Task: estimate the r2SCAN+rVV10 result for a vacuum-separated HfO₂ (-111) slab containing 5 cation layers and constructed from the monoclinic structure (space group P21/c) (clean film held at +3% biaxial lattice strain) (remark: not checked against measurements).
Answer: mean cation Bader charge in cation layer 1 (counted from the surface, mean of both faces) 2.63 e, mean cation Bader charge in cation layer 2 (counted from the surface, mean of both faces) 2.67 e and mean cation Bader charge in cation layer 3 (counted from the surface, mean of both faces) 2.66 e